{"compound": "ThIrAl", "space_group": "P-62m", "system": "on the lattice of ThIrGa", "method": "r²SCAN", "average nearest-neighbor distance [Å]": 2.795, "mean bond length between the Al site and its 12 nearest neighbours [Å]": 3.044}